compound & symmetry & theory & atomic volume [Å3/atom] \\
\hline
Hf$_{9}$Hg$_{5}$C$_{8}$ & P-3m1 & r2SCAN meta-GGA & 15.9 \\